Computed values

crystal  space group  theory  work function [eV]
Mn3CrSe6(11-20)  R-3, no. 148  r2SCAN  5.53
SrPt2As2(001)  P2_1/c, no. 14  r²SCAN+rVV10  4.00